Computed values

* Co4Fe3Ge2 (P-3m1): PBEsol (remark: without LO-TO splitting) top zone-centre optical mode 277 cm-1